Computed values

## Ag2Fe2TeSe3 [No. 5]
r2SCAN results
largest altermagnetic band splitting: 0.36 eV
mean altermagnetic band splitting: 0.075 eV
energy of the lowest non-altermagnetic order relative to the lowest altermagnetic order: 63.8 meV per magnetic atom

## NaMnS2 [No. 122]
r2SCAN results
largest altermagnetic band splitting: 0.20 eV
mean altermagnetic band splitting: 0.039 eV
energy of the lowest non-altermagnetic order relative to the lowest altermagnetic order: 10.4 meV per magnetic atom